First-principles data

| formula | symmetry | theory | result |
|---|---|---|---|
| K3SrB2O6 | P-3m1, No. 164 | DFT-r2SCAN | cell volume per atom 16 Å3/atom |
| AlCeCO | R-3m, No. 166 | DFT-HSE06 | theoretical band gap 0.5 eV |
| MnTi5Te10 | P-1 | r2SCAN+rVV10 | bulk modulus 38 GPa |
| Sc5Au | C2/m | DFT-r2SCAN | Curie temperature TC 258 K; T_MFA 391 K; θCW 373 K; energy width of the spin-wave spectrum 527 meV |
| RhCaSrP | Amm2, No. 38 | DFT-r2SCAN | cell volume per atom 24 Å3/atom |
| Sc6Si5 | Ibam, No. 72 | DFT-r2SCAN | Im ε_inter at ħω = 0.5 eV 35; Im ε_inter at ħω = 0.75 eV 35; Im ε_inter at ħω = 1 eV 31; Im ε_inter at ħω = 1.25 eV 26; Im ε_inter at ħω = 1.5 eV 21; Im ε_inter at ħω = 2 eV 20 |
| La2Pd2Ge | C2/c | DFT-r2SCAN | bulk modulus 88 GPa |
| Nb2Ba3O5S2 | I4/mmm, No. 139 | DFT-r2SCAN | real part of the dielectric function at 633 nm 2.0; Im(ε) at 633 nm 0.29 |